Calculations on Sr₂TiSnO₆ (strontium titanium tin oxide) (#225) (-1.6% strain applied along the [110] axis) with rigid-ion Morse (force field) yield a volume per atom of 12.6 Å3/atom.
Calculations on ordered In₀.₄Ga₀.₆As (#119) (+2.25% strain applied along the [110] axis) with MACE-MPA-0 (machine-learned potential) yield a ΔE vs. the undeformed cell of 1.620 meV atom⁻¹ and a uniaxial tensile stress (negative in compression) of 0.931 GPa.
With DFT-PBEsol, we obtain for GdGa₂AlO₆ (gadolinium gallium aluminum oxide) (#8) a CBM effective mass of 0.31 m₀.
Calculations on Ba₂SnTiO₆ (barium tin titanium oxide) (#123) (starting from the P4/mmm structure) with DFT (LDA) yield a calculated E_gap of 2.11 eV.
With DFT (r2SCAN), we obtain for sulvanite-type Cu₃TaSe₄ (#215) (+2.4% uniaxial deformation along [111], cell otherwise fixed) a mean nearest-neighbor separation of 2.446 angstrom, a shortest bond length from Se to its first coordination sphere of 2.441 angstrom and a distance from Se to its farthest first-shell neighbor of 2.476 angstrom.
Calculations on the Pt-Cu compound PtCu (#123) (at p = 6 GPa) with DFT-PBE yield a volume per atom of 13.6 Å3/atom.
With DFT-PBEsol, we obtain for ThCN (#12) (biaxially strained by -1% in the (100) plane) a ΔE vs. the undeformed cell of 1.026 meV atom⁻¹ and a mean in-plane stress (negative in compression) of -1.022 GPa.
Calculations on cubic Na₂S (biaxially strained by +1.6% in the (001) plane) with RPBE (remark: without LO-TO splitting) yield an ω_max(Γ) of 193 cm⁻¹.
Calculations on GaY₅N₆ (gallium yttrium nitride) (#38) with LAK yield a calculated E_gap of 1.31 eV.
With DFT-PBEsol, we obtain for the Mg-Y-Ni-Au compound MgY₂NiAu (#65) a ΔEf of -0.58 eV atom⁻¹.
Calculations on FeCoNi2 (Pmma) (+1.6% biaxial strain in the (001) plane) with DFT-PBEsol (remark: doubtful) yield a ΔE vs. the undeformed cell of 7.326 meV atom⁻¹.
Calculations on Ge5C3 (Pmm2) with LAK (remark: doubtful: it includes the strain energy of another functional's geometry) yield a ΔEf of 0.58 eV atom⁻¹.